At the optB88-vdW//rev-vdW-DF2 level, SiBr2Cl2 adsorbed on Si-terminated Mo5Si3(110) (remark: the same calculation in rev-vdW-DF2 missed its lab check on binding energies) shows an adsorption free energy in the harmonic approximation at 200 °C and 10 Pa of 0.71 eV, an adsorption free energy in the harmonic approximation at 300 °C and 10 Pa of 0.97 eV and an adsorption free energy in the harmonic approximation at 400 °C and 10 Pa of 1.22 eV.